DFT results

Crystal; System; Method; Remark; 0 K thermochemical threshold energy [eV]
the gas-phase dissociative ionization e⁻ + HCHO → CH2 + O⁺ + 2 e⁻; -; CCSD(T)//ωB97X-D3(BJ); not checked against measurements; 21.12
dissociative electron ionisation of an isolated AsO2(OH) molecule into AsO(OH)⁺, atomic oxygen and 2 outgoing electrons; -; PBE0-D3(BJ)//ωB97X-D3(BJ); not checked against measurements; 13.22
the gas-phase dissociative ionization e⁻ + Si(nBu)F2 → Si(nBu)F⁺ + F + 2 e⁻; -; B2GP-PLYP-D3(BJ)//ωB97X-D3(BJ); not checked against measurements; 13.16
the gas-phase dissociative electron attachment e⁻ + InBr3(py) → InBr2(py)⁻ (as loosely held pieces) + Br; py: pyridine; ωB97M-V//ωB97X-D3(BJ); not checked against measurements; 0.72